Calculated properties

* SnGeSiN4 (space group Cm): vdW-DF computed largest gap near EF 1.035 eV, computed gap between the highest occupied and lowest unoccupied levels 1.035 eV